Formula & Case & Theory & Maximum restoring force on the N atom [eV/Å] & N height change z − z0 at the peak restoring force [Å] & Angle between the flight direction and the surface normal as the N comes clear [degrees] & Lateral KE of the ejected N as it comes clear [eV] & Kinetic energy of the substrate when N clears the surface [eV] & Largest slab-atom displacement at the moment the ejected N comes clear [Å] \\
\hline
GaN(0001) with θ(F) = 3/4 ML, 1 ML being one per top Ga & recoil ejection of N from the surface, kick along the outward normal to the N atom, which has 4 N-Ga bonds to the surface and lies 2.34 Å below the highest atom, 1.05 nm² cell at 0 K, one trajectory after a recoil of 11.44 eV & r²SCAN molecular dynamics & 6.41 & 1.43 & 34 & 0.27 & 1.36 & 1.57 \\